Calculations on an In atom (bonded to 6 O at 2.11 to 2.28 Å) in low-density non-crystalline InGaZnO₄ (mass density 5.24 g/cm³) (defect-free, quenched sample 8) with r2SCAN with semicore states (remark: such values missed their lab check, which had only other elements; a learned potential made the glass) yield an indium-115 quadrupolar coupling C_Q of -152 MHz.